Relaxed structures from a DFT study of Ti(CH3)Cl3 adsorbed on Al-terminated Al3Ti(110) precovered with 10.7 C per nm²

They can include metastable forms and reference structures, such as a clean host or a free molecule. Learned potentials proposed many of the starting structures, and made any amorphous part.

A slab (Al66C16Cl3H3Ti19, net moment 0.3 μB), relaxed in rev-vdW-DF2 with the first 48 atoms held:
107
Lattice="10.842 0 0 -2.7105 12.9145 0 0 0 25" pbc="T T F"
Al 1.355 2.152 6
Al 4.066 2.152 6
Al 6.776 2.152 6
Al 9.487 2.152 6
Al -1.355 6.457 6
Al 1.355 6.457 6
Al 4.066 6.457 6
Al 6.776 6.457 6
Al -1.355 10.762 6
Al 1.355 10.762 6
Al 4.066 10.762 6
Al 6.776 10.762 6
Al 0 0 7.355
Ti 2.711 0 7.355
Al 5.421 0 7.355
Ti 8.132 0 7.355
Ti 0 4.305 7.355
Al 2.71 4.305 7.355
Ti 5.421 4.305 7.355
Al 8.132 4.305 7.355
Al 0 8.61 7.355
Ti 2.711 8.61 7.355
Al 5.421 8.61 7.355
Ti 8.131 8.61 7.355
Al 1.355 2.152 8.71
Al 4.066 2.152 8.71
Al 6.776 2.152 8.71
Al 9.487 2.152 8.71
Al -1.355 6.457 8.71
Al 1.355 6.457 8.71
Al 4.066 6.457 8.71
Al 6.776 6.457 8.71
Al -1.355 10.762 8.71
Al 1.355 10.762 8.71
Al 4.066 10.762 8.71
Al 6.776 10.762 8.71
Ti 0 0 10.066
Al 2.711 0 10.066
Ti 5.421 0 10.066
Al 8.132 0 10.066
Al 0 4.305 10.066
Ti 2.71 4.305 10.066
Al 5.421 4.305 10.066
Ti 8.132 4.305 10.066
Ti 0 8.61 10.066
Al 2.711 8.61 10.066
Ti 5.421 8.61 10.066
Al 8.131 8.61 10.066
Al 1.256 10.701 11.244
Al 6.675 2.118 11.316
Al 4.065 2.186 11.324
Al 4.076 6.506 11.318
Al 6.694 10.834 11.346
Al 1.399 2.059 11.416
Al 4.014 10.715 11.416
Al -1.441 10.831 11.409
Al 1.373 6.495 11.46
Al -1.38 6.617 11.467
Al 6.686 6.552 11.507
Al 9.402 2.175 11.593
C 9.494 4.341 11.591
Ti 5.672 4.269 12.729
Al 2.112 12.82 12.673
Al 2.883 4.467 12.829
Al -0.146 8.651 12.814
Ti 8.073 8.876 12.832
C 3.237 1.168 12.897
Ti 0.277 4.164 12.948
Ti 4.952 12.824 12.868
Al 7.717 12.899 12.922
Al 4.865 8.648 13.018
Al 8.439 4.97 13.302
C 1.43 5.756 13.425
C -1.409 10.355 13.434
C 9.008 1.366 13.473
C 9.209 7.09 13.505
Ti 2.318 9.918 13.608
Ti -0.393 12.311 13.584
C 6.572 5.712 13.683
C 4.269 10.751 13.707
C 6.105 0.795 14.122
Al 1.895 2.045 14.076
Al 4.592 2.058 14.148
Al 7.377 2.342 14.078
Al 2.645 7.214 14.112
C 6.537 8.736 14.07
C 4.253 3.937 14.152
Al 6.214 10.656 14.312
C 1.35 11.489 14.397
C 1.048 8.451 14.482
C 0.794 0.404 14.569
C 9.768 4.113 14.56
Al 0.005 6.58 14.64
Al 7.474 7.141 14.65
Al 10.294 2.062 14.787
Al 4.821 5.694 14.85
Al 3.208 11.97 14.983
Al 0.021 10.079 15.111
Al -2.337 11.414 15.248
Cl 7.268 3.112 16.343
Ti 9.315 4.491 16.297
H 1.306 6.025 16.608
C 0.209 6.157 16.672
Cl 7.884 6.531 16.794
Cl -0.351 2.531 17.106
H 0.01 7.124 17.16
H -0.042 5.406 17.462

A slab (Al66C16Cl3H3Ti19, net moment 0.7 μB), relaxed in rev-vdW-DF2 with the first 48 atoms held:
107
Lattice="10.842 0 0 -2.7105 12.9145 0 0 0 25" pbc="T T F"
Al 1.355 2.152 6
Al 4.066 2.152 6
Al 6.776 2.152 6
Al 9.487 2.152 6
Al -1.355 6.457 6
Al 1.355 6.457 6
Al 4.066 6.457 6
Al 6.776 6.457 6
Al -1.355 10.762 6
Al 1.355 10.762 6
Al 4.066 10.762 6
Al 6.776 10.762 6
Al 0 0 7.355
Ti 2.711 0 7.355
Al 5.421 0 7.355
Ti 8.132 0 7.355
Ti 0 4.305 7.355
Al 2.71 4.305 7.355
Ti 5.421 4.305 7.355
Al 8.132 4.305 7.355
Al 0 8.61 7.355
Ti 2.711 8.61 7.355
Al 5.421 8.61 7.355
Ti 8.131 8.61 7.355
Al 1.355 2.152 8.71
Al 4.066 2.152 8.71
Al 6.776 2.152 8.71
Al 9.487 2.152 8.71
Al -1.355 6.457 8.71
Al 1.355 6.457 8.71
Al 4.066 6.457 8.71
Al 6.776 6.457 8.71
Al -1.355 10.762 8.71
Al 1.355 10.762 8.71
Al 4.066 10.762 8.71
Al 6.776 10.762 8.71
Ti 0 0 10.066
Al 2.711 0 10.066
Ti 5.421 0 10.066
Al 8.132 0 10.066
Al 0 4.305 10.066
Ti 2.71 4.305 10.066
Al 5.421 4.305 10.066
Ti 8.132 4.305 10.066
Ti 0 8.61 10.066
Al 2.711 8.61 10.066
Ti 5.421 8.61 10.066
Al 8.131 8.61 10.066
Al -1.426 10.705 11.245
Al 6.687 2.07 11.321
Al 1.321 10.747 11.341
Al 6.735 10.858 11.348
Al 1.349 2.095 11.38
Al 4.031 2.233 11.36
Al 9.456 6.548 11.43
Al 4.061 10.804 11.367
Al 1.371 6.354 11.5
Al 6.688 6.554 11.465
Al 9.404 2.072 11.639
C 9.46 4.249 11.586
Al 4.04 6.633 11.557
Al 4.968 0.137 12.637
Ti 5.75 4.228 12.73
Ti 8.2 8.864 12.745
Ti 5.095 12.863 12.832
Al 2.831 4.292 12.905
Al -0.063 8.425 12.858
Ti -0.275 12.379 12.851
Ti 0.186 4.031 12.951
C 3.314 1.287 13.149
Al 5.387 8.802 13.056
Ti 2.669 9.298 13.162
C -1.253 10.27 13.227
Al 8.382 4.87 13.263
Al 7.823 12.806 13.314
C 1.509 11.318 13.397
C 1.337 5.58 13.49
C 6.647 5.86 13.502
C 9.262 7.078 13.459
C 3.977 7.493 13.511
C 4.421 10.668 13.498
C 9.151 1.398 13.639
Al 1.664 1.845 14.032
Al 7.393 2.281 14.1
C 6.121 0.744 14.216
C 4.345 4.101 14.175
Al 4.638 2.176 14.306
Al 4.876 5.979 14.413
Al 2.318 6.995 14.368
C 1.194 8.542 14.42
C 6.993 9.067 14.381
Al 6.184 10.877 14.382
Al 7.567 7.197 14.605
Al 3.12 11.718 14.602
C 9.699 4.294 14.659
Al -0.242 6.18 14.67
Al 0.35 10.28 14.674
Al 10.212 2.381 14.954
Al 8.597 10.431 15.01
Cl 7.254 3.069 16.434
Ti 9.162 4.581 16.447
C 0.024 6.307 16.739
Cl 7.652 6.547 16.782
H 1.097 6.068 16.852
H -0.11 7.381 16.938
Cl -0.385 2.654 17.231
H -0.428 5.819 17.641

A slab (Al66C16Cl3H3Ti19, net moment 0.7 μB), relaxed in rev-vdW-DF2 with the first 48 atoms held:
107
Lattice="10.842 0 0 -2.7105 12.9145 0 0 0 25" pbc="T T F"
Al 1.355 2.152 6
Al 4.066 2.152 6
Al 6.776 2.152 6
Al 9.487 2.152 6
Al -1.355 6.457 6
Al 1.355 6.457 6
Al 4.066 6.457 6
Al 6.776 6.457 6
Al -1.355 10.762 6
Al 1.355 10.762 6
Al 4.066 10.762 6
Al 6.776 10.762 6
Al 0 0 7.355
Ti 2.711 0 7.355
Al 5.421 0 7.355
Ti 8.132 0 7.355
Ti 0 4.305 7.355
Al 2.71 4.305 7.355
Ti 5.421 4.305 7.355
Al 8.132 4.305 7.355
Al 0 8.61 7.355
Ti 2.711 8.61 7.355
Al 5.421 8.61 7.355
Ti 8.131 8.61 7.355
Al 1.355 2.152 8.71
Al 4.066 2.152 8.71
Al 6.776 2.152 8.71
Al 9.487 2.152 8.71
Al -1.355 6.457 8.71
Al 1.355 6.457 8.71
Al 4.066 6.457 8.71
Al 6.776 6.457 8.71
Al -1.355 10.762 8.71
Al 1.355 10.762 8.71
Al 4.066 10.762 8.71
Al 6.776 10.762 8.71
Ti 0 0 10.066
Al 2.711 0 10.066
Ti 5.421 0 10.066
Al 8.132 0 10.066
Al 0 4.305 10.066
Ti 2.71 4.305 10.066
Al 5.421 4.305 10.066
Ti 8.132 4.305 10.066
Ti 0 8.61 10.066
Al 2.711 8.61 10.066
Ti 5.421 8.61 10.066
Al 8.131 8.61 10.066
Al 6.68 2.121 11.294
Al 4.075 2.235 11.314
Al -1.39 10.664 11.304
Al 1.272 10.742 11.285
Al 4.048 10.737 11.317
Al 6.72 10.78 11.3
Al 1.418 2.116 11.455
Al 9.389 2.138 11.521
Al 1.315 6.434 11.52
Al 6.697 6.495 11.455
Al 4.013 6.551 11.46
Al 9.441 6.594 11.548
C 9.47 4.3 11.567
Al 1.938 12.875 12.632
Ti 5.617 4.187 12.705
C 3.154 1.307 12.918
Ti 0.163 4.066 12.935
Al 2.763 4.415 12.884
Al 5.349 8.628 12.877
Ti 8.187 8.961 12.926
Ti 2.763 9.083 12.934
Ti -0.776 12.583 12.946
Ti 4.69 12.759 12.9
Al 7.405 12.843 12.867
Al -0.086 8.56 13.004
Al 8.22 4.532 13.172
C 8.791 1.351 13.406
C 3.891 7.371 13.395
C 1.24 5.658 13.528
C 6.639 5.744 13.466
C -1.204 10.431 13.46
C 4.174 10.643 13.46
C 9.282 7.227 13.55
C 5.874 0.642 14.145
Al 7.157 2.198 14.125
Al 1.768 2.059 14.161
C 4.245 4.071 14.152
C 0.628 0.396 14.344
Al 4.437 2.119 14.257
C 1.361 8.795 14.342
C 6.742 8.864 14.26
Al 4.831 5.952 14.414
Al 0.679 10.626 14.445
Al 6.059 10.689 14.403
Al 2.244 7.061 14.453
C 9.605 4.104 14.563
Al 7.532 7.094 14.559
Al 10.132 2.023 14.707
Al -0.413 6.027 14.655
Al 3.045 11.668 14.9
Al -2.297 11.407 14.97
Cl 7.122 2.842 16.392
Ti 9.078 4.331 16.359
C -0.057 6.059 16.702
Cl 7.592 6.331 16.715
H 0.998 5.746 16.792
H -0.124 7.135 16.934
Cl -0.462 2.39 17.031
H -0.545 5.595 17.596

A slab (Al66C16Cl3H3Ti19, net moment 0.7 μB), relaxed in rev-vdW-DF2 with the first 48 atoms held:
107
Lattice="10.842 0 0 -2.7105 12.9145 0 0 0 25" pbc="T T F"
Al 1.355 2.152 6
Al 4.066 2.152 6
Al 6.776 2.152 6
Al 9.487 2.152 6
Al -1.355 6.457 6
Al 1.355 6.457 6
Al 4.066 6.457 6
Al 6.776 6.457 6
Al -1.355 10.762 6
Al 1.355 10.762 6
Al 4.066 10.762 6
Al 6.776 10.762 6
Al 0 0 7.355
Ti 2.711 0 7.355
Al 5.421 0 7.355
Ti 8.132 0 7.355
Ti 0 4.305 7.355
Al 2.71 4.305 7.355
Ti 5.421 4.305 7.355
Al 8.132 4.305 7.355
Al 0 8.61 7.355
Ti 2.711 8.61 7.355
Al 5.421 8.61 7.355
Ti 8.131 8.61 7.355
Al 1.355 2.152 8.71
Al 4.066 2.152 8.71
Al 6.776 2.152 8.71
Al 9.487 2.152 8.71
Al -1.355 6.457 8.71
Al 1.355 6.457 8.71
Al 4.066 6.457 8.71
Al 6.776 6.457 8.71
Al -1.355 10.762 8.71
Al 1.355 10.762 8.71
Al 4.066 10.762 8.71
Al 6.776 10.762 8.71
Ti 0 0 10.066
Al 2.711 0 10.066
Ti 5.421 0 10.066
Al 8.132 0 10.066
Al 0 4.305 10.066
Ti 2.71 4.305 10.066
Al 5.421 4.305 10.066
Ti 8.132 4.305 10.066
Ti 0 8.61 10.066
Al 2.711 8.61 10.066
Ti 5.421 8.61 10.066
Al 8.131 8.61 10.066
Al 6.749 2.107 11.335
Al 1.376 6.468 11.268
Al 9.46 6.559 11.339
Al -1.266 10.722 11.331
Al 6.71 10.691 11.277
Al 1.268 2.115 11.368
Al 3.932 2.166 11.433
Al 1.407 10.838 11.415
Al 4.078 10.763 11.443
Al 9.425 2.09 11.467
C 9.464 4.312 11.508
Al 6.633 6.48 11.486
Al 3.987 6.614 11.627
Al 5.203 0.261 12.738
Ti 5.506 4.093 12.788
Al 8.032 12.304 12.825
Ti 5.294 12.789 12.839
Ti 0.2 4.13 12.882
Ti 8.303 8.857 12.854
Ti -0.123 12.772 12.896
Al 8.396 4.844 13.146
Al 5.338 8.589 13.095
Ti 2.655 8.96 13.096
Al 2.711 4.621 13.187
C 9.107 6.9 13.284
C 3.773 1.543 13.428
C -1.516 10.648 13.403
C 6.605 5.641 13.452
Al 0.13 7.22 13.547
C 4.487 10.419 13.504
C 1.55 11.487 13.456
C 3.82 7.292 13.694
Al 7.619 2.34 13.917
Al 10.2 1.699 13.99
C 0.956 0.518 14.22
Al 2.049 2.177 14.207
C 1.051 5.512 14.183
Al 0.263 10.201 14.155
C 6.584 0.575 14.279
C 9.391 3.495 14.309
C 6.914 8.732 14.303
C 1.206 8.567 14.444
Al 6.367 10.616 14.411
C 4.204 4.189 14.51
Al 3.284 11.571 14.505
Al 5.031 6.03 14.552
Al 7.658 6.969 14.581
Al 5.132 2.159 14.751
Al 2.242 6.97 14.939
Al -2.043 11.671 15.188
Al -0.629 5.02 15.385
Ti 3.946 4.181 16.37
Cl 1.997 2.755 16.534
C 5.188 2.218 16.849
Cl 5.843 5.756 16.76
H 4.853 1.175 16.995
H 6.277 2.247 17.016
Cl 2.636 6.269 17.055
H 4.758 2.725 17.745

A slab (Al66C16Cl3H3Ti19, net moment 0.6 μB), relaxed in rev-vdW-DF2 with the first 48 atoms held:
107
Lattice="10.842 0 0 -2.7105 12.9145 0 0 0 25" pbc="T T F"
Al 1.355 2.152 6
Al 4.066 2.152 6
Al 6.776 2.152 6
Al 9.487 2.152 6
Al -1.355 6.457 6
Al 1.355 6.457 6
Al 4.066 6.457 6
Al 6.776 6.457 6
Al -1.355 10.762 6
Al 1.355 10.762 6
Al 4.066 10.762 6
Al 6.776 10.762 6
Al 0 0 7.355
Ti 2.711 0 7.355
Al 5.421 0 7.355
Ti 8.132 0 7.355
Ti 0 4.305 7.355
Al 2.71 4.305 7.355
Ti 5.421 4.305 7.355
Al 8.132 4.305 7.355
Al 0 8.61 7.355
Ti 2.711 8.61 7.355
Al 5.421 8.61 7.355
Ti 8.131 8.61 7.355
Al 1.355 2.152 8.71
Al 4.066 2.152 8.71
Al 6.776 2.152 8.71
Al 9.487 2.152 8.71
Al -1.355 6.457 8.71
Al 1.355 6.457 8.71
Al 4.066 6.457 8.71
Al 6.776 6.457 8.71
Al -1.355 10.762 8.71
Al 1.355 10.762 8.71
Al 4.066 10.762 8.71
Al 6.776 10.762 8.71
Ti 0 0 10.066
Al 2.711 0 10.066
Ti 5.421 0 10.066
Al 8.132 0 10.066
Al 0 4.305 10.066
Ti 2.71 4.305 10.066
Al 5.421 4.305 10.066
Ti 8.132 4.305 10.066
Ti 0 8.61 10.066
Al 2.711 8.61 10.066
Ti 5.421 8.61 10.066
Al 8.131 8.61 10.066
Al -1.258 10.712 11.212
Al 6.68 10.719 11.218
Al 6.68 2.105 11.294
Al 1.436 10.774 11.338
Al 1.269 2.107 11.396
Al 9.435 6.541 11.37
Al 4.076 10.795 11.408
Al 3.951 2.141 11.487
Al 6.65 6.488 11.469
Al 9.375 2.132 11.642
C 9.515 4.397 11.558
Al 1.318 6.359 11.559
Al 3.987 6.656 11.633
Ti 5.545 4.184 12.74
Al -0.074 8.71 12.68
Al 8.126 12.258 12.699
Al 5.216 0.19 12.776
Ti 8.156 9.099 12.825
Ti 0.003 12.536 12.796
Al 2.693 4.316 13
Al 5.354 8.701 13.05
Ti 5.33 12.63 13.034
Ti 0.035 3.903 13.097
Al 8.256 4.484 13.106
C -1.562 7.448 13.123
Ti 2.669 9.198 13.184
C -1.319 10.659 13.282
C 1.635 11.298 13.393
C 3.581 1.353 13.484
C 6.747 5.698 13.468
C 4.543 10.574 13.488
C 1.162 5.577 13.561
C 3.904 7.441 13.644
Al 7.303 2.209 13.858
C 9.153 2.857 13.867
C 6.479 0.51 14.318
Al 1.827 1.796 14.289
C 4.188 4.268 14.385
Al -0.307 6.725 14.43
C 0.981 8.488 14.398
C 6.892 8.796 14.388
Al 5.087 6.126 14.49
Al 7.837 7.062 14.476
C 7.084 12.405 14.451
Al 2.252 6.936 14.554
Al 6.281 10.6 14.553
Al 10.131 1.417 14.677
Al 4.885 2.249 14.671
Al 0.33 10.38 14.671
Al 3.241 11.549 14.664
Al -1.785 11.896 15.036
Ti 3.813 4.249 16.246
Cl 2.03 2.673 16.582
C 5.157 2.365 16.748
Cl 5.62 5.843 16.745
Cl 2.31 6.184 16.722
H 6.247 2.499 16.847
H 4.928 1.302 16.937
H 4.721 2.862 17.646

A slab (Al66C16Cl3H3Ti19), relaxed in rev-vdW-DF2 with the first 48 atoms held:
107
Lattice="10.842 0 0 -2.7105 12.9145 0 0 0 25" pbc="T T F"
Al 1.355 2.152 6
Al 4.066 2.152 6
Al 6.776 2.152 6
Al 9.487 2.152 6
Al -1.355 6.457 6
Al 1.355 6.457 6
Al 4.066 6.457 6
Al 6.776 6.457 6
Al -1.355 10.762 6
Al 1.355 10.762 6
Al 4.066 10.762 6
Al 6.776 10.762 6
Al 0 0 7.355
Ti 2.711 0 7.355
Al 5.421 0 7.355
Ti 8.132 0 7.355
Ti 0 4.305 7.355
Al 2.71 4.305 7.355
Ti 5.421 4.305 7.355
Al 8.132 4.305 7.355
Al 0 8.61 7.355
Ti 2.711 8.61 7.355
Al 5.421 8.61 7.355
Ti 8.131 8.61 7.355
Al 1.355 2.152 8.71
Al 4.066 2.152 8.71
Al 6.776 2.152 8.71
Al 9.487 2.152 8.71
Al -1.355 6.457 8.71
Al 1.355 6.457 8.71
Al 4.066 6.457 8.71
Al 6.776 6.457 8.71
Al -1.355 10.762 8.71
Al 1.355 10.762 8.71
Al 4.066 10.762 8.71
Al 6.776 10.762 8.71
Ti 0 0 10.066
Al 2.711 0 10.066
Ti 5.421 0 10.066
Al 8.132 0 10.066
Al 0 4.305 10.066
Ti 2.71 4.305 10.066
Al 5.421 4.305 10.066
Ti 8.132 4.305 10.066
Ti 0 8.61 10.066
Al 2.711 8.61 10.066
Ti 5.421 8.61 10.066
Al 8.131 8.61 10.066
Al 4.024 6.277 11.206
Al -1.546 10.89 11.213
Al 4.111 2.089 11.264
Al 6.849 2.151 11.268
Al 1.4 2.103 11.432
Al -1.186 6.526 11.41
Al 4.05 10.882 11.408
Al 6.912 6.398 11.469
Al 1.444 6.571 11.522
Al 6.69 10.812 11.499
Al 9.539 2.267 11.558
Al 1.492 10.625 11.738
C 5.308 7.239 12.299
Al 2.914 4.004 12.583
C -0.289 10.634 12.643
Ti -0.103 12.791 12.632
Ti 0.281 4.361 12.668
Ti 3.637 8.442 12.741
Al 0.011 0.19 12.825
Ti 8.064 0.288 12.817
Al 8.421 4.641 12.778
Al 5.257 0.295 12.884
Ti -1.491 8.778 12.975
Ti 5.79 3.741 13.173
C 8.295 6.926 13.191
C 6.581 1.745 13.251
Al 6.498 8.466 13.289
C 2.768 10.304 13.441
C 1.81 2.167 13.61
C 9.556 1.594 13.762
Al 3.811 2.306 14.237
Al 4.68 6.376 14.208
C 2.862 7.253 14.235
C 5.996 11.789 14.153
C 3.989 4.405 14.257
Al 4.602 10.429 14.303
C 7.386 4.219 14.401
Al -0.784 6.54 14.409
Al 1.592 8.732 14.412
C 3.949 0.323 14.467
C -1.9 12.18 14.531
Al 7.829 2.375 14.614
C 0.315 4.871 14.6
Al 2.197 5.448 14.645
C -0.311 8.429 14.552
Al 7.591 10.591 14.571
Al -0.496 10.521 14.66
Al 0.194 2.771 14.764
Al 7.213 6.101 14.771
Al 1.898 11.442 14.949
Al 2.062 0.633 15.036
Ti 9.723 0.156 15.251
Cl 3.617 10.933 16.427
Cl 7.906 1.314 16.601
C 0.234 2.259 16.729
Cl 7.308 10.9 16.839
H 1.23 2.547 17.114
H 0.047 1.252 17.154
H -0.498 2.924 17.219

A slab (Al66C15Ti18), relaxed in rev-vdW-DF2 with the first 48 atoms held:
99
Lattice="10.842 0 0 -2.7105 12.9145 0 0 0 25" pbc="T T F"
Al 1.355 2.152 6
Al 4.066 2.152 6
Al 6.776 2.152 6
Al 9.487 2.152 6
Al -1.355 6.457 6
Al 1.355 6.457 6
Al 4.066 6.457 6
Al 6.776 6.457 6
Al -1.355 10.762 6
Al 1.355 10.762 6
Al 4.066 10.762 6
Al 6.776 10.762 6
Al 0 0 7.355
Ti 2.711 0 7.355
Al 5.421 0 7.355
Ti 8.132 0 7.355
Ti 0 4.305 7.355
Al 2.71 4.305 7.355
Ti 5.421 4.305 7.355
Al 8.132 4.305 7.355
Al 0 8.61 7.355
Ti 2.711 8.61 7.355
Al 5.421 8.61 7.355
Ti 8.131 8.61 7.355
Al 1.355 2.152 8.71
Al 4.066 2.152 8.71
Al 6.776 2.152 8.71
Al 9.487 2.152 8.71
Al -1.355 6.457 8.71
Al 1.355 6.457 8.71
Al 4.066 6.457 8.71
Al 6.776 6.457 8.71
Al -1.355 10.762 8.71
Al 1.355 10.762 8.71
Al 4.066 10.762 8.71
Al 6.776 10.762 8.71
Ti 0 0 10.066
Al 2.711 0 10.066
Ti 5.421 0 10.066
Al 8.132 0 10.066
Al 0 4.305 10.066
Ti 2.71 4.305 10.066
Al 5.421 4.305 10.066
Ti 8.132 4.305 10.066
Ti 0 8.61 10.066
Al 2.711 8.61 10.066
Ti 5.421 8.61 10.066
Al 8.131 8.61 10.066
Al -1.239 10.707 11.225
Al 6.695 10.747 11.234
Al 6.69 2.098 11.311
Al 1.27 2.105 11.413
Al 3.982 2.178 11.439
Al 9.444 6.565 11.399
Al 1.463 10.69 11.42
Al 1.342 6.298 11.52
Al 6.667 6.551 11.467
Al 4.08 10.779 11.47
Al 9.375 2.161 11.616
C 9.502 4.399 11.57
Al 4.01 6.709 11.631
Ti 5.58 4.269 12.706
Al 0.08 8.58 12.679
Al 8.125 12.401 12.704
Ti -0.027 12.557 12.735
Al 5.213 0.175 12.799
Ti 8.214 9.158 12.851
Ti 5.373 12.734 12.986
Ti 0.05 3.923 13.094
Al 2.717 4.298 13.135
Al 5.331 8.839 13.068
Al 8.293 4.637 13.166
C -1.536 7.455 13.187
C 3.529 1.361 13.337
C -1.375 10.786 13.278
C 6.742 5.817 13.463
C 1.593 11.35 13.498
C 1.151 5.607 13.623
C 3.937 7.573 13.637
C 4.542 10.837 13.592
Al 7.388 2.304 13.834
Ti 2.726 9.692 13.853
C 9.192 3.053 14.016
Al 1.782 1.794 14.157
Al 2.212 7.092 14.246
C 4.348 4.252 14.301
C 6.298 0.814 14.432
Al 4.998 6.108 14.438
C 6.904 8.952 14.369
Al 4.787 2.316 14.452
Al 7.759 7.173 14.512
C 0.931 8.562 14.549
Al 6.354 10.768 14.539
C 7.084 12.599 14.456
Al -0.321 6.786 14.574
Al 0.154 10.426 14.661
Al 10.137 1.591 14.83
Al 3.331 11.875 14.977
Al -1.783 12.124 15.067
